Simulation summary

A (11-20) film of Ag (about 7 Å thick, with Au for the outermost Ag) was studied in DFT (PBE), where its average nearest-neighbor distance equals 2.805 angstrom, its vertical distance between the top and bottom atoms equals 5.605 angstrom and its substituent–host NN distance in the slab equals 2.804 angstrom.

Within DFT (PBEsol), Al(110) in Fm3̄m (t_film = 17.0 Å) is found to have an average nearest-neighbor distance of 2.809 angstrom, a film thickness measured between the outermost atomic centers of 15.53 angstrom and a minimum nearest-neighbour distance of 2.782 angstrom.

Within DFT (PBE), LaCuOS(100) in P4/nmm (t_film = 6.0 Å) is found to have an average nearest-neighbor distance of 2.271 angstrom, a film thickness measured between the outermost atomic centers of 4.387 angstrom and a minimum nearest-neighbour distance of 2.226 angstrom.

Within DFT (PBEsol), L12 PdCu₃(111) in Pm3̄m (t_film = 6.3 Å) is found to have an average nearest-neighbor distance of 2.546 angstrom, a film thickness measured between the outermost atomic centers of 4.221 angstrom and a minimum nearest-neighbour distance of 2.530 angstrom.